Simulation summary

- Nb5Ni in Cmmm, uniaxial strain ∥ [001]: -1%: r²SCAN longest Nb bond length in the first coordination shell 3.274 angstrom, mean lateral strain ε_lat 0.345 %
- Nb2Co7 in C2/m, at 15 GPa: GGA-PBEsol (remark: doubtful) longest Nb bond length in the first coordination shell 3.155 angstrom
- Ta8Nb2Pd in C2/m, uniaxial strain ∥ [010]: +1.6%: r²SCAN longest Nb bond length in the first coordination shell 2.854 angstrom, mean lateral strain ε_lat -0.575 %
- NbMoRu2Co2 in Cm, -1% (001) biaxial strain: r²SCAN longest Nb bond length in the first coordination shell 2.978 angstrom
- Zr3NbTi2Ge4 in Amm2, +0.8% (100) biaxial strain: r²SCAN longest Nb bond length in the first coordination shell 2.781 angstrom, strain along the (100) plane normal -0.708 %
- Nb15Co in Cmmm, uniaxial strain ∥ [010]: -1.6%: r²SCAN longest Nb bond length in the first coordination shell 3.333 angstrom, mean lateral strain ε_lat 0.743 %
- NbAl6 in C2/m, uniaxial strain ∥ [001]: -1.6%: r²SCAN longest Nb bond length in the first coordination shell 2.855 angstrom, mean lateral strain ε_lat 0.406 %
- Nb4Co3Ni3Cu2 in Pm, -1.6% biaxial strain in the (001) plane: r²SCAN longest Nb bond length in the first coordination shell 2.968 angstrom, strain along the (001) plane normal 1.342 %